At the optB88-vdW//rev-vdW-DF2 level, Co(0001) with adsorbed CH3CH2OH (remark: the same calculation in rev-vdW-DF2 missed its lab check) shows a binding energy to the surface (negative if bound) of -0.70 eV and a formation energy referenced to gas-phase CH4, H2O and H2 of 0.95 eV.
At the r2SCAN meta-GGA level, InAs (F-43m) with O on 6.25% of the As sites (1.1×10²¹ cm⁻³) (periodic array of neutral dopants, at the undoped r2SCAN+rVV10 lattice) (remark: not checked against measurements) shows an average relative lattice constant change expected on relaxing the supercell of -0.889 %, a ratio of linear lattice strain to dopant concentration, ε/N of -8.00 Å^3 and a computed lattice-strain contribution to the doping-induced band gap change of 0.147 eV.
According to transition-state theory on r²SCAN+rVV10, the reaction O-H* + Hf(NMe2)4 → O-Hf(NMe2)3* + HNMe2 (Hf(NMe2)4 = tetrakis(dimethylamido)hafnium) at a full inhibitor layer of (dimethylamino)trimethylsilane (bound by SiMe3(NMe2) + H* → SiC3H9* + C2H7N; 2.7 per nm²), less one molecule per cell, on non-crystalline Al2O3 with 7.2 surface OH groups per square nanometer (1.11 nm² cell, gas at 10 Pa) (remark: not checked against measurements; one patch of a glass that a learned potential made; the slab has a lower form; with estimated vibrations) has an Arrhenius activation energy of the surface reaction starting from the adsorbed state at 250 °C of 0.24 eV, a log10 of the attempt frequency for reaction from the adsorbed state in s⁻¹ at 250 °C of 8.6, a log k (base 10, k in s⁻¹) for the surface reaction from the adsorbed state at 250 °C of 6.3, a log10 of the reverse rate constant in s⁻¹ at 250 °C of 6.3 and a log10 of the reaction probability at 250 °C of -3.8.
At the HSE06 ΔSCF on r²SCAN+rVV10 geometries level, a surface Zr atom (bonded to 6 O, and to O of the adsorbate; 1.7 Å below the adsorbate-free surface's top heavy atom) beside intact adsorbed MeOH on hydroxylated monoclinic ZrO2(-111), with 4.5 bridging OH per nm² (coverage 0.75 per nm²) (remark: its lab check passed, but had no case like this; its calibration, in a metal, may not carry over; a bond of the surface opens; less sure for a transition metal in a compound) shows a Zr 3d5/2 core ionization energy (relative to the vacuum level of the surface with no adsorbate, calibrated using one experimental peak) of 186.19 eV.
At the r²SCAN+rVV10 level, a 5-layer stack of GaSe in AbbA BccB CaaC AbbA BccB stacking (sites lettered from the bottom, anions in capitals) shows a unit-cell parameter frozen at the single-layer value of 3.751 angstrom.
At the r²SCAN+rVV10 level, substitutional Au on the Mo site in freestanding 2H-MoSe2 monolayer shows a thermodynamically stable charge state with the Fermi level at mid-gap of 0.00 e.
At the HSE06 on r²SCAN geometries level, an O atom (neighbours Zn at 1.93 Å (which has 4 O), Zn at 1.97 Å (4 O), Zn at 2.00 Å (4 O), Zn at 2.01 Å (5 O); 3.9 Å from the defect) at an O vacancy holding one H (charge -1; as H on metal; the missing O was bonded to 1 In, 2 Ga and 1 Zn; nearest metals Ga at 1.8 Å, In at 2.5 Å, Ga at 2.5 Å, Zn at 2.7 Å and Zn at 2.9 Å) in a-InGaZnO4 at a low density of 5.53 g/cm³ (remark: such values missed their lab check; a learned potential made the glass; it may ionize in a larger cell; metals trap two of the electrons, and in HSE06 such forms are almost never as stable as charge +1; includes a lasting rearrangement of the glass; the sign means little, as η is near 1) shows a ¹⁷O quadrupole coupling C_Q (eQV_zz/h) of -1.80 MHz and a ηQ of 0.83.
According to r²SCAN+rVV10, a free-standing (010) film of 6 cation layers cut from polar orthorhombic (Pca21) Hf0.5Zr0.5O2 (polar axis c, Hf and Zr in alternate planes, with 2 HCl taken up on each face per 27 Å² cell) (remark: not checked against measurements) has a surface energy γ (mean of both faces, relative to the crystal and free HCl at 0 K) of -0.28 J m⁻², a ΔE vs. bulk m-phase (P21/c) and free HCl at 0 K of -39.6 meV per cation, an E_rel of the parent crystal (reference: bulk monoclinic P21/c) of 38.7 meV per cation and a ΔE_ads per HCl vs. the bare slab (exothermic if negative) of -2.060 eV.
According to optB88-vdW//rev-vdW-DF2, the MoO(NH2)Cl2 adsorbate on the mixed molybdenum/nitrogen termination of beta-Mo2N(001) (remark: the same calculation in rev-vdW-DF2 missed its lab check) has a formation energy (reference states: Mo(s), HCl(g), NH3(g), H2O(g), H2(g)) of -6.12 eV.
At the LAK on r²SCAN geometries level, an In atom (bonded to 6 O; 3.28 Å from the defect) at interstitial H (charge -1; as H on metal; nearest metals Ga at 1.7 Å, In at 2.0 Å, Ga at 2.7 Å, In at 3.3 Å and In at 3.3 Å) in amorphous In-Ga-O with In:Ga = 1:1 (remark: such values missed their lab check, which had only other elements; a learned potential made the glass; usually not the lowest form at this charge; the sign means little, as η is near 1) shows a nuclear quadrupole interaction constant C_Q(¹¹⁵In) of 188 MHz.
At the PBEsol on HSE06 geometries level, a Tc_i center in diamond cubic elemental silicon (charge 0, spin 1/2, about D2d symmetry, nucleus: Si with 4 Si at 2.33 to 2.36 Å, 4.78 Å from the atom with the most spin, mean of 4 alike) (remark: not a gapped ground state in this method; sensitive to the k-mesh) shows a site spin magnetisation (Voronoi-cell integration) of 0.008 electrons.
At the ωB97M-V//r²SCAN+rVV10 level, the reaction O-H* + Ru(tmm)(CO)3 → O-Ru(CO)3(tmm·H)* (Ru(tmm)(CO)3 = tricarbonyl(trimethylenemethane)ruthenium) at a full inhibitor layer of bis(dimethylamino)dimethylsilane (bound by SiMe2(NMe2)2 + H* → SiC4H12N* + C2H7N; 2.0 per nm²), less one molecule per cell, on β-Si3N4(0001) with mixed OH/NH termination (6.0 and 6.0 groups per nm², respectively) (1.50 nm² cell) (remark: not checked against measurements; the slab has a lower form) shows a saddle-point energy relative to the isolated reactants of 0.73 eV, a ΔE‡ (from the adsorbed state) of 1.50 eV, a ΔETS, inhibited minus uninhibited surface, each at its best site of -0.10 eV and a final-state energy with products adsorbed, relative to reactants at infinite separation of -0.60 eV.
At the PBE0-D3(BJ)//ωB97X-D3(BJ) level, gaseous BH3 (name: borane) shows a first vertical ionization energy of 13.02 eV and an adiabatic ionization energy of 11.75 eV.
According to r²SCAN+rVV10, AlN(10-10), with one F on each top Al and one H on each top N, after adsorbing 4.3 HF per nm² (0.93 nm² cell) (remark: a rebuilt layer, which a real surface needn't reach) has a number of severed backbonds in the slab cell of 4.
According to PBEsol + Boltzmann transport with a constant mean free path, Ta2Se3 in P21/m (r2SCAN structure, axes b < a < c) (remark: the same calculation in r2SCAN missed its lab check; a component's sign depends on the scattering that is assumed; so anisotropic that a polycrystal's value can lie far from the mean) has a direction-averaged initial slope dρ_H/dB of the ordinary Hall resistivity at 295 K (negative if electron-like) of -0.055 ×10⁻¹⁰ m³/C.
According to PBE0-D3(BJ)/SMD//B3LYP-D4, H3O⁺-mediated In–N bond hydrolysis in In(OH)F(H2O)–NHIn(OH)2(H2O) (InN cluster model) in aqueous solution (3 further explicit waters, etchant at 1 mol/L, hydrolysis) (remark: this method missed its lab check; the change with temperature is unreliable; the metal has fewer neighbors than in many solids, so may react far more easily than its film; the metal may hold too few waters; ωB97M-V's barriers on metals are below measured ones; forms with a further bridge, which can be much lower, were left out) has a log10(k_Eyring/s⁻¹) per bond at 80 °C with 1 mol/L etchant of 2.6 and a log10(k_Eyring/s⁻¹) per bond at 160 °C with 1 mol/L etchant of 4.4.
At the ωB97M-V//ωB97X-D3(BJ) level, gaseous Hf(SiMe3)(OMe)3 (name: trimethoxo(trimethylsilyl)hafnium) (remark: the ion is at best metastable) shows a Hf 5d character of the excess-electron orbital in the relaxed anion of 55 %, a Hf 6s character of the excess-electron orbital in the relaxed anion of 17 %, a Si 3p character of the excess-electron orbital in the relaxed anion of 5 %, a contribution from outside the free atoms' occupied shells to the extra electron's orbital in the optimised anion of 11 % and an RMS orbital radius of the additional electron in the relaxed negative ion of 2.2 angstrom.
At the B2GP-PLYP-D3(BJ)//ωB97X-D3(BJ) level, the dipolar dissociation (DD) channel e⁻ + CF3OH → [CF3O]⁻ + H⁺ + e⁻ (gas phase) (parent molecule: trifluoromethanol) (remark: not checked against measurements) shows a thermodynamic threshold energy at 0 K of 14.04 eV.
At the PBEsol on r²SCAN geometries level, Co diffusion by exchange with a vacancy in V2AlC (vanadium aluminium carbide) in P6_3/mmc (on Al's site, paired with a vacancy of Al) (remark: not checked against measurements) shows a binding energy of the solute–vacancy pair (positive values mean binding) of -0.07 eV.
According to transition-state theory on HSE06//r²SCAN+rVV10 with r²SCAN+rVV10's prefactor, a single Al adatom on monolayer MoS2 under 1.5% of biaxial tension (remark: the same calculation in r2SCAN+rVV10 missed its lab check on barriers; the program warned about an electronic state; may depend on the cell and k-mesh) has a rate constant k_hop(25 °C) per path, easiest direction of 2.7e+08 s⁻¹, a rate constant k_hop(100 °C) per path, easiest direction of 1.9e+09 s⁻¹, a rate constant k_hop(250 °C) per path, easiest direction of 1.8e+10 s⁻¹ and a rate constant k_hop(400 °C) per path, easiest direction of 6e+10 s⁻¹.
At the r2SCAN meta-GGA level, Cu at the Σ3 (112)[1-10] symmetric tilt grain boundary in bcc Mo (most stable site, one solute atom per 0.73 nm²) shows a distance from the Cu solute to the nearest Mo atom of 2.67 angstrom, a net atomic charge of the Cu solute (Bader) of -0.41 e and a Voronoi volume VV of solute Cu of 15.6 Å^3.
At the PBEsol ΔSCF on r²SCAN+rVV10 geometries level, a surface Hf atom (bonded to 6 O, and to N of the adsorbate; 0.8 Å below the adsorbate-free surface's top heavy atom; one of 2 alike) beside intact adsorbed Hf(NMe2)4 on bare, unpassivated (-111) surface of the monoclinic polymorph of HfO2 (coverage 0.76 per nm²) (remark: its lab check passed, but had no case like this; its calibration, in a metal, may not carry over; less sure for a transition metal in a compound) shows a Hf 4f7/2 core ionization energy (relative to the vacuum level of the surface with no adsorbate, calibrated using one experimental peak) of 21.01 eV.
At the DFT-LDA level, m-ZrO2 (space group P21/c) with substitutional Gd at 3.12% and Ga at 3.12% of cation sites plus charge-compensating vacancies at 1.56% of O sites (stress-free, one quasi-random Zr30GdGaO63 cell) (remark: not checked against measurements) shows an E − E_Pca2_1 of -30.1 meV per formula unit.
At the RPBE//rev-vdW-DF2 level, the reaction Rh(MeCp)(chd)* → Rh(chd)* + (MeCp)* on Rh(211) (chd: 1,3-cyclohexadiene) (remark: this method puts whole depositions too far uphill) shows a reaction energy relative to isolated adsorbed species, without coadsorbate interactions of -2.34 eV.